Computed values

When Fe3 Sn1 (P63/mmc) is measured, a = 5.44, c = 4.36 Å (D0_19, oxygen-stabilised phase). Within PBEsol, Fe3 Sn1 (P6$_3$/mmc) is found to have a unit-cell parameter a of 5.353 Å and a c-axis length of 4.253 Å.
GaAlN2 (C222) (under -0.5% of biaxial strain in the (110) plane ({100} on the underlying cubic axes)) was studied in PBE, where its calculated widest band gap in the vicinity of the Fermi level equals 2.674 eV and its calculated energy gap between occupied and unoccupied states equals 2.674 eV.
Neutral antisite Ti on the Hf sublattice (TiHf) (site 1 of 3) in Ge1 Hf4 O16 Si1 Ti2 (P$\bar{4}$m2) (cell size N$_{atoms}$ = 24) was studied in PBEsol, where its avg. 1NN radial relaxation around the defect (+ outward, − inward) equals -0.034 Å and its maximum host-atom displacement equals 0.052 Å.
A sheet of BN (Fmm2) (1 layer) was studied in rev-vdW-DF2, where its cleavage energy equals 0.3 J/m2.
In the lab, Al2O3 (phase not stated) shows an electron affinity of 1.35 eV. The (0001) facet of corundum (Al$_2$O$_3$) (film 8.7 angstroms in thickness) was studied in PBE, where its electron affinity χ equals 1.8 eV.
A neutral W vacancy (VW) in ordered W$_{0.5}$Mo$_{0.5}$Te$_2$ (P2$_1$/m) (cell size N$_{atoms}$ = 24) was studied in optB88-vdW, where its D(E) averaged from about 0.4 eV below to about 0.4 eV above E$_F$ equals 0.484 states/eV per atom.
Within PBE, In1 Sn4 (Ccce) is found to have a theoretical density of 6.744 g cm⁻³, an average nearest-neighbour interatomic distance of 3.025 Å, a unit-cell parameter a of 6.624 Å, a lattice constant b of 12.56 Å, a c-axis length of 6.979 Å and an average nearest-neighbor distance around In (CN = 8) of 3.171 Å.
Within PBEsol+D3(BJ), the (10$\bar{1}$0) facet of wurtzite AlN (film 10.8 angstroms in thickness) (remark: doubtful: it includes the strain energy of another functional's geometry) is found to have a surface energy γ of 2.7 J/m2.
The (110) surface of CoNiSi2 (Pmm2) (8.6 Å film) was studied in PBEsol, where its total magnetic moment per atom equals 0.0 Bohr magnetons per atom.
An atomically thin sheet of ordered WTe$_{1.5}$S$_{0.5}$ was studied in r2SCAN (remark: doubtful), where its IP equals 4.7 eV.
Within PBEsol, a F-for-O substitution (FO) (site 5 of 5) in Al2 Ge1 O7 Si1 (Cm) (7.14% F substitution) is found to have a M$_{tot}$ per cell of 1 μB.
Cd1 Hg1 S6 Zr2 (R32) was studied in SCAN, where its hole eff. mass (directional harmonic avg.) equals 0.774 m_e.
A sheet of Ge2TeSe was studied in PBE, where its mixing energy relative to isostructural GeSe and GeTe sheets equals 6.869 meV/atom.
Within HSE06@PBE, the (001) facet of ordered Sn$_{0.25}$Si$_{0.75}$ (Cmcm) (hydrogen-terminated film, 6.0 Å thick) is found to have an electron affinity χ of 3.1 eV.
Within PBEsol, the (110) facet of half-Heusler ZrCoBi (film 4.3 angstroms in thickness) is found to have a calculated band gap E$_g$ of 0.2 eV.
Within PBE, the (10-10) surface of Mo3TlTe3 (P63/m) (8.2 Å film) is found to have a workfunction of 3.6 eV.
The (010) facet of C1 N3 Nb2 Ta2 (C2/m) (film 6.0 angstroms in thickness) was studied in PBE (remark: doubtful: it includes the strain energy of another functional's geometry), where its surface energy γ equals 2.8 J/m2.
B1 Ga3 P4 (P$\bar{4}$3m) was studied in LDA (remark: doubtful: it includes the strain energy of another functional's geometry), where its formation energy from the elements equals -0.3 eV atom⁻¹.
Within r2SCAN+rVV10, Br7 Cl1 Ta1 Y1 (P1) (remark: doubtful: it includes the strain energy of another functional's geometry) is found to have a formation energy referenced to the P2 phases of YTaCl$_8$ and YTaBr$_8$ of 0.009 meV/atom.
Within LDA, Br6 Rb2 Te1 (Fm$\bar{3}$m) is found to have a mean high-frequency relative permittivity of 4.849, a static refractive index n(0) averaged over directions of 2.202 and a birefringence Δn (n$_e$ − n$_o$) of 0.000.
Within PBEsol, the (111) facet of Pd1 Ru3 (Pm$\bar{3}$m) (film 4.4 angstroms in thickness) (remark: doubtful) is found to have a D(E) averaged from about 0.2 eV below to about 0.2 eV above E$_F$ of 1.484 states/eV per atom.
Within RPBE, a Ta-for-Si substitution (TaSi) in ordered Si$_{0.5}$Ge$_{0.5}$ (Pmma) (substituted fraction x = 1/16) is found to have a calculated energy gap between occupied and unoccupied states of 0.000 eV.
A Pb-for-In substitution (PbIn) (site 3 of 3) in In3 O6 Sc1 (R3) (substituted fraction x = 1/12) was studied in LDA, where its unit-cell parameter a equals 5.446 Å, its c-axis length equals 14.39 Å, its average of the 6 shortest interatomic distances from the doping site equals 2.310 Å and its atomic volume change ΔΩ/Ω$_0$ equals 1.278 %.
Within PET-OMat-S (machine-learned potential), the (001) facet of Ag2 Li1 (P2/m) (film 6.7 angstroms in thickness) is found to have a surface energy γ of 0.8 J/m2.